Calculated properties

According to HISS, the (100) surface plane of beta-NaFeO2-type magnesium tin nitride (d_slab = 14.8 Å) has an electron affinity of 3.83 eV. According to DFT (PBEsol), the (100) surface plane of zinc telluride [Pmmn] (d_slab = 8.6 Å) has an electron affinity of 3.56 eV. When ZnTe (F-43m) is measured, the electron affinity is 3.5 eV (approximate value). According to DFT (PBEsol), the (010) surface plane of La3ScO6 [Amm2] (d_slab = 14.0 Å) has an electron affinity of 1.78 eV. According to HISS, the (110) surface plane of Rb2LiAlH6 [Fm-3m] (d_slab = 5.6 Å) has an electron affinity of 1.47 eV. According to HSE12, the (010) surface plane of MgZn4Se4Te [Imm2] (d_slab = 6.1 Å) has an electron affinity of 3.24 eV. At the rVV10 level, an ultrathin sheet of Sb2SeTe2 [P21/m] (3-layer stack) shows an electron affinity of 4.81 eV. At the r2SCAN+D3(BJ) level, an ultrathin sheet of Mo5Se8Te2 [Cm] (2-layer stack) shows an electron affinity of 3.92 eV. At the DFT (PBEsol) level, the (11-20) surface plane of La2NiTiO6 [R-3] (d_slab = 8.3 Å) (remark: not the ground state) shows an electron affinity of 4.33 eV. At the r2SCAN meta-GGA level, the (100) surface plane of GeSi3 [P-4m2] (9.7 Å film with H-terminated surfaces) shows an electron affinity of 3.50 eV. According to HISS, the (001) surface of NaGaAs [C2/m] (7.1 Å film) has an electron affinity of 2.12 eV. According to DFT (PBEsol), a (010) thin film of Cu2SiS3 (~11 Å thick, indexed on the ordered crystal's axes, outermost S replaced by O) has an electron affinity of 4.26 eV. At the HSE06 hybrid DFT level, the (11-20) surface plane of CdInPS [R3m] (d_slab = 8.3 Å) shows an electron affinity of 3.76 eV. According to HSE06 hybrid DFT, the (100) surface plane of Rb2NaLaF6 [I4/m] (d_slab = 12.7 Å) has an electron affinity of 1.25 eV. At the MS0 level, the (11-20) surface plane of Pb2SnSeTe2 [P3m1] (d_slab = 4.4 Å) shows an electron affinity of 3.52 eV. At the HSE06 hybrid DFT level, the (0001) surface plane of CsMo3S3 [P63/m] (d_slab = 8.8 Å) shows an electron affinity of 3.92 eV. According to HSE06 hybrid DFT, the (010) surface plane of CsNa2H2F [Immm] (d_slab = 6.9 Å) has an electron affinity of 0.67 eV. According to DFT (PBEsol), the (010) surface plane of Sc2Ag2SnS6 [C2/m] (d_slab = 5.6 Å) has an electron affinity of 4.07 eV. According to rVV10, the (100) surface of LiCdPSe4 [I-4] (15.4 Å film) has an electron affinity of 4.00 eV. According to DFT (PBEsol), the (110) surface plane of rock-salt lead telluride (d_slab = 9.1 Å) has an electron affinity of 3.93 eV. Experiment gives PbTe (Fm-3m) an electron affinity of 4.6 eV. At the r2SCAN meta-GGA level, the (100) surface of LaFe2AlO6 [Imm2] (11.1 Å film) shows an electron affinity of 4.99 eV. According to HSE12, the (010) surface of TlHfS2F [P21/m] (3.6 Å film) has an electron affinity of 3.52 eV. According to HSE12s+SOC, the (11-20) surface plane of RbLiHgF6 [P312] (d_slab = 5.4 Å) has an electron affinity of 7.39 eV. According to HSE12, an ultrathin sheet of HfS2Br2 [C2/m] (2-layer stack) has an electron affinity of 3.91 eV. According to DFT (PBEsol), the (100) surface plane of Si2GeSn [Ama2] (12.1 Å film with H-terminated surfaces) has an electron affinity of 3.82 eV. At the r2SCAN meta-GGA level, the (100) surface of In2GaAs3 [Cmc21] (12.3 Å film) shows an electron affinity of 4.03 eV. At the DFT (PBEsol) level, the (11-20) surface plane of Pb2SnS2Se [P-3m1] (d_slab = 8.4 Å) shows an electron affinity of 3.53 eV. According to DFT (PBEsol), a (110) film of Cs2Ga2As2O (about 8 Å thick (on the ordered crystal's own axes), with K for the outermost Cs) has an electron affinity of 2.34 eV. At the sX-LDA level, the (100) surface plane of trirutile Ta2VO6 (d_slab = 9.5 Å) (remark: not the ground state) shows an electron affinity of 5.45 eV. At the DFT (PBEsol) level, the (110) surface of CuBiSF2 [Cmcm] (14.7 Å film) shows an electron affinity of 3.68 eV. According to HISS, an ultrathin sheet of Bi3SbS2Te4 [Pm] (2-layer stack) (remark: doubtful) has an electron affinity of 4.41 eV. According to DFT-LDA, the (100) surface plane of Bi2S2Se [Immm] (d_slab = 12.2 Å) has an electron affinity of 4.13 eV. At the HSE06 hybrid DFT level, the (001) surface plane of Ba2SnTe3 [C2/c] (d_slab = 18.1 Å) shows an electron affinity of 2.10 eV.